ordered Ba0.5Sr0.5Se0.25Te0.75 (space group No. 65) | PBEsol | formation energy: -1.81 eV atom⁻¹